the product complex of the gas-phase ligand exchange WH3Cl2 + SiH4 → WH4Cl + SiH3Cl (doublet) was studied in ωB97M-V//ωB97X-D3(BJ) (remark: not checked against measurements; strong spin-orbit coupling is left out), where its H − H(separated reactants) at 298 K equals -17.6 kJ/mol.